Simulation summary

GGA-PBE predicts that Si2SnGe (space group Cm) has an atomic volume of 25.0 Å³/atom.